First-principles data

We ran r2SCAN meta-GGA on a neutral Ge vacancy (site 2 of 7) in Ge7Si3 [Cm] (30-atom cell) and found that its average nearest-neighbor outward relaxation at the defect site is -0.273 Å and its largest displacement of a host atom is 0.399 Å.

We ran DFT (PBEsol) on a Ga5Cu2Ba(010) slab [#71] (7.1 Å slab) and found that its surface energy γ is 1.0 J/m2.

When the neutral Hf vacancy in NbHf4N5 [#87] (periodic cell with 30 atoms) is calculated with WC, the DOS within ~0.4 eV of EF is 0.271 states/eV per atom.

We ran SG4 on the neutral Se vacancy in LaCaSe2 [#141] (periodic cell with 32 atoms) and found that its DOS within ~0.4 eV of EF is 0.454 states/eV per atom.